Mg4La3Ag4 [Immm, No. 71]; DFT-PBEsol; formation enthalpy: -0.23 eV atom⁻¹
CrAu8Ag2 [P-1, No. 2], (010) slab, 9.8 Å slab; DFT-PBEsol (remark: not the ground state; doubtful); density of electronic states g(E) within roughly 0.2 eV on either side of the Fermi level: 0.361 states/eV per atom
Si2GeSn [Fmm2, No. 42], (110) slab, hydrogen-terminated film, 13.0 Å thick; DFT-r2SCAN; theoretical smallest direct gap: 1.005 eV
Pd5Ge [C2/m, No. 12], Ag_{Pd} (next to 2 Ge and 9 Pd), 1 of 30 replaced; DFT-HSE06; density of electronic states g(E) within roughly 0.4 eV on either side of the Fermi level: 0.364 states/eV per atom